Calculated properties

| formula | system | method | remark | transition level above valence band of 4H-SiC (+1/0) [eV] |
|---|---|---|---|---|
| an O vacancy with added H near the interface of SiO2 on the polar faces of 4H-SiC | 3.1 Å into the amorphous SiO2 from interface 1, the Si face, (0001), of 4H-SiC against SiO2 | TASK | one site in one model; the same calculation in HSE06 missed its lab check | 1.86 |